Calculated properties

With r²SCAN+rVV10, we obtain for LiV3O4 in I4/mmm an average volume per atom of 9.0 Å³/atom.